r2SCAN gives SrMg₃Pd₂ (P6/mmm) an Im ε_inter at ħω = 0.5 eV of 92, an Im ε_inter at ħω = 0.75 eV of 40, an Im ε_inter at ħω = 1 eV of 27, an Im ε_inter at ħω = 1.25 eV of 16, an Im ε_inter at ħω = 1.5 eV of 8.8 and an Im ε_inter at ħω = 2 eV of 4.7.

r2SCAN gives Y3Rh4Zn (P4/mmm) an Im ε_inter at ħω = 0.5 eV of 68, an Im ε_inter at ħω = 0.75 eV of 45, an Im ε_inter at ħω = 1 eV of 35, an Im ε_inter at ħω = 1.25 eV of 24, an Im ε_inter at ħω = 1.5 eV of 19 and an Im ε_inter at ħω = 2 eV of 12.

r2SCAN gives CoSn₂ (I4/mcm) an Im ε_inter at ħω = 0.5 eV of 39, an Im ε_inter at ħω = 0.75 eV of 40, an Im ε_inter at ħω = 1 eV of 47, an Im ε_inter at ħω = 1.25 eV of 37, an Im ε_inter at ħω = 1.5 eV of 30 and an Im ε_inter at ħω = 2 eV of 22.

r2SCAN predicts that Cu5P (C2/m) has an Im ε_inter at ħω = 3 eV of 12 and an Im ε_inter at ħω = 5 eV of 7.3.

r2SCAN predicts that Ca₅Ge₅Si₂ (C2/m) has an Im ε_inter at ħω = 3 eV of 14 and an Im ε_inter at ħω = 5 eV of 6.9.

r2SCAN predicts that Pd₂Au₆Ga (P1̄) has an Im ε_inter at ħω = 3 eV of 9.7 and an Im ε_inter at ħω = 5 eV of 5.9.

r2SCAN predicts that NiAuSi2 (P-3m1) has an Im ε_inter at ħω = 3 eV of 14 and an Im ε_inter at ħω = 5 eV of 9.0.

r2SCAN predicts that BaAg₃ (R3̄m) has an Im ε_inter at ħω = 0.5 eV of 42, an Im ε_inter at ħω = 0.75 eV of 52, an Im ε_inter at ħω = 1 eV of 33, an Im ε_inter at ħω = 1.25 eV of 21, an Im ε_inter at ħω = 1.5 eV of 12 and an Im ε_inter at ħω = 2 eV of 7.0.

r2SCAN gives Ti₈Au₂C₃N₃ (P3̄m1) an Im ε_inter at ħω = 3 eV of 12 and an Im ε_inter at ħω = 5 eV of 9.1.

r2SCAN gives CuRhSe₄ (C2/m) an Im ε_inter at ħω = 3 eV of 13 and an Im ε_inter at ħω = 5 eV of 4.8.

r2SCAN predicts that Ti₆PtTe₂ (P6̄2m) has an Im ε_inter at ħω = 0.5 eV of 70, an Im ε_inter at ħω = 0.75 eV of 54, an Im ε_inter at ħω = 1 eV of 39, an Im ε_inter at ħω = 1.25 eV of 41, an Im ε_inter at ħω = 1.5 eV of 28 and an Im ε_inter at ħω = 2 eV of 22.

r2SCAN gives Ba₂Zn₁₅Al₂ (R3̄m) an Im ε_inter at ħω = 0.5 eV of 99, an Im ε_inter at ħω = 0.75 eV of 76, an Im ε_inter at ħω = 1 eV of 62, an Im ε_inter at ħω = 1.25 eV of 55, an Im ε_inter at ħω = 1.5 eV of 52 and an Im ε_inter at ħω = 2 eV of 41.

r2SCAN predicts that Pd₅AuGa₆ (Cmmm) has an Im ε_inter at ħω = 0.5 eV of 36, an Im ε_inter at ħω = 0.75 eV of 29, an Im ε_inter at ħω = 1 eV of 26, an Im ε_inter at ħω = 1.25 eV of 22, an Im ε_inter at ħω = 1.5 eV of 14 and an Im ε_inter at ħω = 2 eV of 13.

r2SCAN predicts that La₈PdCu₂ (C2/m) has an Im ε_inter at ħω = 3 eV of 9.0 and an Im ε_inter at ħω = 5 eV of 5.1.

r2SCAN gives Rb (I4₁/amd) an Im ε_inter at ħω = 0.5 eV of 1.1, an Im ε_inter at ħω = 0.75 eV of 0.43, an Im ε_inter at ħω = 1 eV of 0.25, an Im ε_inter at ħω = 1.25 eV of 0.18, an Im ε_inter at ħω = 1.5 eV of 0.18 and an Im ε_inter at ħω = 2 eV of 0.23.

r2SCAN gives PdVS2 (R3m) an Im ε_inter at ħω = 0.5 eV of 1.1, an Im ε_inter at ħω = 0.75 eV of 8.1, an Im ε_inter at ħω = 1 eV of 12, an Im ε_inter at ħω = 1.25 eV of 20, an Im ε_inter at ħω = 1.5 eV of 22 and an Im ε_inter at ħω = 2 eV of 13.